DFT results

With DFT (PBEsol), we obtain for the band of the Si-O stretch of OH bonded to Si (mixed with the motion of the slab's own bonds; one mode per cell) at the reacting site after the step O-H* + Ru(EtCp)(dmpd) → O-Ru(EtCp)* + Hdmpd (dmpd = 2,4-dimethylpentadienyl) on α-cristobalite SiO₂(101) surface with 4.9 single silanol groups per nm² (1.6 nm² surface cell) (remark: such values missed their lab check in r2SCAN+rVV10; the product may have lower forms) a wave number (harmonic) of 903 cm⁻¹.

With DFT (PBEsol), we obtain for tetragonal (P42/nmc) ZrO2 with Al on 6.25% of the cation sites and Ta on 6.25% of the cation sites (stress-free, one quasi-random Zr28Al2Ta2O64 cell) (remark: not checked against measurements) a pseudocubic lattice parameter, shortest axis of 5.046 Å, a median of the three pseudocubic lattice parameters of 5.053 Å and a longest pseudocubic axis of 5.220 Å.

With r2SCAN+rVV10, we obtain for the reaction N-H* + ZrCl4 → N-ZrCl3* + HCl on amorphous Si₃N₄, surface groups: 4.3 NH₂/nm² + 4.3 NH/nm² (surface cell area 1.16 nm²) (remark: not checked against measurements; its edge-sharing tetrahedra may be unusually reactive; one patch of a glass that a learned potential made; the slab has a lower form) an energy of the adsorbed products relative to the separated reactants of -0.90 eV, a ΔE_r for non-interacting reactants going to non-interacting products of -0.45 eV and a reaction energy for desorption of the gaseous product of 0.45 eV.

Calculations on the reaction [C5H7O2]* + HfCl4 → Cl* + [C5H7O2]HfCl3* at a full inhibitor layer of acetylacetone (enol) (bound by Hacac + OH* → C5H7O2* + H2O; 3.1 per nm²), less one molecule per cell, on amorphous Ta2O5 with 4.7 OH per nm² (1.27 nm² cell) with ωB97M-V//r2SCAN+rVV10 (remark: not checked against measurements; one patch of a glass that a learned potential made; the slab has a lower form) yield an energy of the adsorbed products relative to the separated reactants of -1.06 eV.

With r2SCAN meta-GGA, we obtain for an O atom (bonded to 3 Ga at 1.83 to 2.15 Å) in amorphous multicomponent oxide with In, Ga and Zn cations in a mole ratio of 1:4:1 (quenched, defect-free, sample ID 2) (remark: such values missed their lab check; a learned potential made the glass) a nuclear quadrupole coupling constant C_Q of ¹⁷O of 4.55 MHz and an asymmetry parameter η of the electric field gradient tensor of 0.68.

With transition-state theory on RPBE with r2SCAN+rVV10's prefactor, we obtain for a single Al adatom on two layers of pseudomorphic Al on Ru(0001) (remark: not checked against measurements; the adatom is metastable, as it's lower once it enters or rearranges the surface; the added element's arrangement is assumed) a single-path hopping rate in the most favorable direction at 25 °C of 1.7e+11 s⁻¹.

Calculations on a Ga atom (bonded to 4 O; 3.36 Å from the defect) at interstitial H (charge +1; as a hydroxyl; nearest metals Zn at 2.6 Å, In at 2.6 Å, In at 2.7 Å, Ga at 3.4 Å and Ga at 3.4 Å) in a-InGaZnO₄ (cooling rate 270 K/ps) with LAK on r2SCAN geometries (remark: such values missed their lab check; a learned potential made the glass; the sign means little, as η is near 1) yield a C_Q(⁷¹Ga) of 12.6 MHz.

Calculations on Sn(NMe2)4 adsorbed on hydroxylated monoclinic HfO2(-111), with 2.3 terminal OH, 2.3 bridging OH and 2.3 H2O per nm² (coverage 0.76 per nm², reacted: SnC8H25N4 (with H from the surface, on Hf and O)) with r2SCAN+rVV10 (remark: not checked against measurements; other products may be lower) yield a reactive chemisorption energy, gas-phase reference (negative = exothermic) of -2.80 eV.

Calculations on H_i in a-In-Sn-Zn-O (In:Sn:Zn = 3:1:2) (145-atom model no. 4, E_F = E_CBM, chemical potential from ½H₂) with r2SCAN meta-GGA (remark: a learned potential made the glass; not checked against measurements) yield a formation energy of the energetically most favourable site, charge +1 of -1.28 eV and an energy of formation at the most favourable site (charge -1, only the hydride included at -1) of 1.16 eV.

Calculations on the reaction Si2H6(g) + H* → SiH3* + SiH4(g) (exchange with a surface group; the molecule's Si atom gives one of its own H atoms to the leaving group, and takes the surface's) at a surface Ge atom on hydrogen-covered germanium (110) surface (1.36 nm² supercell) with r2SCAN+rVV10 yield a transition-state interatomic distance of the Si–Ge bond made in the reaction of 3.58 Å, a distance between Si and H at the transition state, the shorter of two bonds the reaction forms of 1.65 Å, a TS bond distance Si-H, longer of the two bonds formed in the reaction of 2.02 Å, a TS bond length of the Si–Si bond that is cleaved of 2.42 Å, a TS bond length of the Si–H bond that is cleaved of 1.74 Å and a TS bond length of the Ge–H bond that is cleaved of 1.59 Å.

With rev-vdW-DF2, we obtain for *TiBr₄ + *AlCl₂ → *AlBrCl₂ + *TiBr₃ on Al-terminated Al₃Ti(110) (remark: this method puts whole depositions too far uphill; the program warned about an electronic state) a surface reaction energy ΔE, each adsorbate in its own cell of 0.05 eV.

Calculations on L12 MgAg₃ with r2SCAN + Boltzmann transport (remark: this method missed its lab check) yield a ρ_ph(295 K) of 3.01 μΩ-cm, a ρ_ph(373 K) of 3.84 μΩ-cm and a ρ_ph(673 K) of 7.04 μΩ-cm.